Simulation summary

an O vacancy with added 2 H near the interface of monoclinic HfO2(001) on amorphous SiO2, 2.0 Å into the amorphous SiO2 from interface 1 | hybrid DFT (HSE06) (remark: one site in one model; the passivant doesn't stay bonded at the defect; this method missed its lab check) | transition level above valence band of monoclinic HfO2 (+4/+2): 2.44 eV
amorphous In-Ga oxide (In:Ga = 1:2), O atom (bonded to 3 In and 1 Ga; 2.73 Å from the defect) at an O vacancy holding one H (charge +1; as H on metal; the missing O was bonded to 1 In and 2 Ga; nearest metals Ga at 1.7 Å, In at 2.0 Å, Ga at 2.6 Å, Ga at 3.3 Å and In at 3.4 Å) | HSE06 on r²SCAN geometries (remark: such values missed their lab check; a learned potential made the glass) | quadrupole coupling C_Q of ¹⁷O: -3.24 MHz
prereaction complex for gas-phase formation of Ta(CH3O)(OH)4 and CH3OH from Ta(CH3O)2(OH)3 and H2O by protonolysis, in the singlet electronic state | ωB97X-D3(BJ) | H-O distance (bond that the reaction forms): 2.91 Å | H-O Mayer bond order (bond that the reaction forms): 0.00
bare NiAl(110), ordered monolayer of the phosphonic acid C12H24F3O3P (R-PO(OH)2 → RPO3H* + ½ H2, R = 12,12,12-trifluorododecyl), 2.89 molecules per nm², 1 per cell | rev-vdW-DF2 (remark: this kind of calculation missed its lab check; such changes were mostly too negative) | change in work function on coating: -1.14 eV
homogeneous gas-phase protolytic reaction between W(CH3)5Cl and HCl producing W(CH3)4Cl2 and CH4 | r²SCAN-D4//ωB97X-D3(BJ) (remark: the same calculation in ωB97M-V missed its lab check on activation energies) | activation enthalpy at 298 K (from separated reactants, singlet path): 27.4 kJ/mol
bare monoclinic HfO2(001) substrate, ordered monolayer of the sulfonic acid C6H6O3S (R-SO3H → RSO3* + H*, R = phenyl, H* on a surface anion), molecular coverage 3.79 nm⁻², 2 per periodic cell | rev-vdW-DF2 (remark: this kind of calculation missed its lab check) | monolayer thickness (from the uncoated surface's top atom to the molecules', not counting H): 5.0 Å
GaSb (F-43m) with S on 6.25% of the Sb sites (1.1×10²¹ cm⁻³), periodic array of neutral dopants, at the undoped r2SCAN+rVV10 lattice, no spin-orbit coupling | LAK on r²SCAN geometries (remark: not checked against measurements) | dopant scattering potential for electrons (rms matrix element times cell volume, between states 1.03 Å⁻¹ apart and 0.17 eV from the band edge): 98 eV Å³
Nb on Hf's site in a stack of amorphous HfO2 between TiN(001) electrodes, 2.1 Å from the electrode's outer plane at interface 1, at a site bonded to 1 N + 5 O, 8.6×10¹³ per cm² | LAK (remark: one site in one model; only its sign was checked against measurements) | shift of the electron barrier (positive if the effective work function rises): 0.13 eV
•N≡Si2Ga dangling bond with an added F, near the interface of Si3N4 on polar-face Al0.25Ga0.75N, Al0.25Ga0.75N(0001) metal face/a-Si3N4 interface 1, 1.1 Å into the Si3N4 | HISS (remark: one site in one model; a metastable level in HSE06; a lower structure may be missing; a nearby site is lower; a lower state of another sort isn't counted; the carrier is trapped on other atoms nearby; the same calculation in HSE06 missed its lab check) | transition level above valence band of Al0.25Ga0.75N (+1/0): 1.25 eV
reaction AlH3(N(CH3)3)* → AlH2(N(CH3)3)* + H* on Al-terminated RuAl(100) precovered with 1.9 chd per nm², 1.61 nm² cell, chd: 1,3-cyclohexadiene | rev-vdW-DF2 (remark: this method missed its lab check on clean surfaces' barriers; the clean surface's cell may differ in width) | energy of the transition state less that on the clean surface, both relative to the gas: -0.31 eV
amorphous InGaZnO4 cooled from the melt at 3 K/ps, O atom (bonded to 3 Ga; 3.56 Å from the defect) at an O vacancy with one H 3.7 Å away (charge -1; as H on metal; the missing O was bonded to 1 In, 1 Ga and 2 Zn; the metals nearest to the vacant site are Ga at 1.2 Å, Ga at 1.7 Å, Ga at 2.8 Å, Zn at 3.0 Å and In at 3.3 Å) | DFT (r2SCAN) (remark: not checked against measurements; a learned potential made the glass; it may ionize in a larger cell; metals trap two of the electrons, and in HSE06 such forms are almost never as stable as charge +1; without the cell's charged background, about 0.2 eV higher per unit of positive charge; with the core hole its sign may differ) | initial-state O 1s binding-energy shift (relative to its element's mean in the defect-free film): 0.00 eV | initial-state O 1s binding-energy shift (relative to the same atom without the defect): -0.21 eV
monoclinic ZrO2, La(Zr)–Va(O) complex, charge 0, spin 1/2, on the O site with 3 Zr at a mean 2.09 Å, about C1 symmetry, nucleus: O with 4 Zr at 2.15 to 2.33 Å, 2.15 Å from the atom with the most spin | hybrid DFT (HSE06) | net p spin on the atom (in its PAW sphere): 0.014 electrons